4H-SiC, C vacancy defect neighboring a substitutional vanadium impurity at the Si site, 4H polytype, charge 0, spin 1/2, on the hexagonal site of C and the hexagonal site of Si, about Cs symmetry, nucleus: C with 4 Si at 1.87 to 1.89 Å, 3.46 Å from the atom with the most spin, mean of 2 alike
functional: r²SCAN on HSE06 geometries
∫(ρ↑ − ρ↓) dV over the atom's Voronoi cell: -0.016 electrons

H3O⁺-assisted cleavage of the Si–Ge bond by HF in water for the SiH3-GeH3 cluster model of SiGe, adduct-free direct pathway, 1 M etchant as a preformed complex, 3 added explicit waters
functional: ωB97M-V/SMD//B3LYP-D4
remark: this method missed its lab check; ωB97M-V's barriers for Ge and SiGe are far above those from measured etch rates
activation free energy at 25 °C (largest rise from the reactants or any earlier minimum): 118.6 kJ/mol
common logarithm of the transition-state theory (TST) rate per bond per second with 1 molar pre-associated etchant at 25 °C: -8.0